r²SCAN gives Sc2CrInC (P4/mmm) a Sc 3d orbital occupancy per atom of 1.8, a DOS-weighted average of E − EF over occupied Sc 3d states of -2.10 eV, a Cr 3d orbital occupancy per atom of 4.9, a DOS-weighted average of E − EF over occupied Cr 3d states of -1.88 eV, an In 5s orbital occupancy per atom of 1.2 and a DOS-weighted average of E − EF over occupied In 5s states of -5.99 eV. r²SCAN predicts that SnP2O6 (C2/c) has an O 2p orbital occupancy per atom of 4.9 and a normalized first moment of the occupied O 2p projected density of states about the VBM of -4.42 eV.